DFT results

- 4H-SiC (P63mc), Pd on Si's site, 4H polytype, charge -2, spin 1, on the hexagonal site of Si, about C3v symmetry, nucleus: Pd with 4 C at 2.09 to 2.14 Å, part of the defect and with the most spin: HSE06 (remark: transition-metal guests' couplings missed their lab check; the ground state is unsure; the orbital term is left out, and may be large) ¹⁰⁵Pd axial hyperfine constant b (with A∥ = a + 2b) 16.2 MHz